DFT results

gas-phase oxidative addition of HBr to the acetylacetonate complex Rh(C2H4)(acac), yielding the bromine-bearing product RhH(C2H4)(acac)Br, acac: acetylacetonate | PW6B95-D3(BJ)//ωB97X-D3(BJ) (remark: the same calculation in ωB97M-V missed its lab check on transition metals' reaction enthalpies) | molar reaction enthalpy ΔrH at T = 298 K: -131.5 kJ mol⁻¹
monoclinic HfO2, Lu–vacancy defect pair (Lu_Hf–v_O), O sublattice position coordinated by 3 Hf atoms, mean separation 2.08 Å, total spin magnetization 0 μB (charge state -1), 1 μB (charge state -2) | DD-r2SCAN (remark: the pair isn't bound at some charges; from an extrapolated curve; such barriers missed their lab check, and real ones can be far lower) | height of the crossing point above the initial-state minimum in the configuration coordinate diagram, electron capture at q = -1: 0.03 eV | ΔEb for e⁻ capture (Marcus), initial charge state -1: 0.04 eV
the reaction MoBr4* + H* → MoBr3* + HBr* on Si-terminated hexagonal MoSi2(10-11) | RPBE//rev-vdW-DF2 (remark: this method puts whole depositions too far uphill; the surface itself rearranges) | ΔE_rxn (species adsorbed separately): 0.73 eV
adsorbate-free Rh(111), band of the antisymmetric Ti-Cl stretch of Cl bonded to Rh and Ti (one mode per cell) at the reacting site after the step TiCl3* → TiCl2* + Cl* (earlier: TiCl4 dissociates at its bond to Cl), supercell cross-section 1.0 nm² | r2SCAN+rVV10 (remark: such values missed their lab check in r2SCAN+rVV10; the product may have lower forms) | harmonic wavenumber: 389 cm^-1
amorphous Ga-Zn oxide (Ga:Zn = 5:1), H atom (neighbours Ga at 1.62 Å (which has 3 O), Zn at 1.79 Å (3 O); nearest O at 2.58 and 2.61 Å) at an O vacancy with one H 2.2 Å away (charge 0; as H on metal; the missing O was bonded to 2 Ga and 1 Zn; the metals nearest to the vacant site are Ga at 1.8 Å, Ga at 2.0 Å, Zn at 2.4 Å, Ga at 3.1 Å and Ga at 3.1 Å) | HSE06 on r2SCAN geometries (remark: not checked against measurements; a learned potential made the glass; this form is never the stable one in HSE06) | isotropic ¹H HFCC: 5.1 MHz | A_min(¹H) (hyperfine principal value of smallest magnitude): 2.8 MHz | intermediate-magnitude principal value of the ¹H hyperfine tensor: 3.5 MHz | largest-magnitude principal value of the ¹H hyperfine tensor: 9.1 MHz
short-circuited TiN(111)/Al0.67Sc0.33N(0001)/TiN(111) capacitor with a wurtzite film and Ti-terminated electrodes, 8 cation planes thick, ordered alloy with zigzag chains of the rarer cation, rock-salt TiN strained to fit the film, abrupt single-domain model, with Sc in place of all the outermost cations at its top interface, polarized toward the top interface | r2SCAN+rVV10 (remark: not checked against measurements) | mean bulk cation–anion polar displacement along the out-of-plane direction: 0.50 Å
(0001)-oriented β-Si3N4 with 6.0 F per nm² and 6.0 NH per nm², O atom (bonded to C and Al; accepting an H bond from N) of intact adsorbed AlMe2(OiPr), surface concentration Γ = 0.67 nm⁻² | PBEsol ΔSCF on r2SCAN+rVV10 geometries (remark: its lab check passed, but had no case like this; at best metastable, as a reacted form is lower) | binding energy Eb of the oxygen 1s level with respect to the vacuum level of the surface without adsorbates (calibrated to one measured line): 535.90 eV
reaction Al(iPr-amd)Cl* → AlCl* + iPr-amd* on Al-terminated NiAl(100), iPr-amd: N,N'-diisopropylacetamidinate | RPBE//rev-vdW-DF2 (remark: DFT didn't follow the whole path) | barrier height from the adsorbed reactant to the transition state: 0.92 eV
hexagonal ZrB2 (space group No. 191), interstitial F atom, energetically preferred site, F with 3 Zr and 8 B neighbors, HF as the F source, H2 released | r2SCAN+rVV10 on rescaled r2SCAN geometries (remark: not checked against measurements) | solution energy E_sol excluding zero-point energy: 5.38 eV | solution energy with zero-point vibrational energy (ZPVE) evaluated at the r2SCAN level: 5.36 eV
saddle point for S migration into the Si-terminated (011) surface of PtSi, b < a < c, S coverage 1.3 nm⁻², between the lowest-energy site at depth ≤ 2.37 Å and that at 2.37–4.73 Å | rev-vdW-DF2 (remark: the saddle leads to a state with a displaced host atom) | Δz of S from the topmost clean-surface atoms (positive outward): -2.51 Å | nearest-neighbor S–Si distance: 2.16 Å | nearest-neighbor S–Pt distance: 2.33 Å | S Bader charge: -0.68 e
amorphous InGaZnO_x (In/Ga/Zn molar ratio 1/3/2), Zn atom (bonded to 4 O at 1.94 to 2.00 Å), sample 8, generated by quenching, no defect introduced | HSE06 on r2SCAN geometries (remark: such values missed their lab check; a learned potential made the glass; the sign means little, as η is near 1) | ⁶⁷Zn NMR quadrupolar coupling parameter C_Q: 7.0 MHz
zinc-blende GaAs (space group No. 216), Au-on-Ga substitution, charge +1, spin 3/2, about C3v symmetry, nucleus: Au with 4 As at 2.51 to 2.53 Å, part of the defect and with the most spin | DD-PBE0 on HSE06 geometries (remark: transition-metal guests' couplings missed their lab check; the ground state is unsure; the orbital term is left out, and may be large) | isotropic hyperfine parameter a for ¹⁹⁷Au: -31.8 MHz | gold-197 anisotropic hf parameter b (A∥ = a + 2b): 1.17 MHz